orthorhombic La3In2 (Immm) by PET-OMat-S (machine-learned potential) → Hill shear modulus 16.99 GPa, Young's modulus (Voigt–Reuss–Hill average) 44.33 GPa, ν (Hill average) 0.304, longitudinal sound velocity v_l (polycrystalline) 3.029 km s⁻¹, shear sound speed (polycrystalline) 1.606 km s⁻¹, θ_D from elastic constants 167.3 K